Formula & Symmetry & Method & Volume [Å³/atom] \\
\hline
Ba2PtIn6 & P-3m1 & r2SCAN meta-GGA & 28 \\
Fr2AgCl4 & P4/mmm & r2SCAN+rVV10 & 39 \\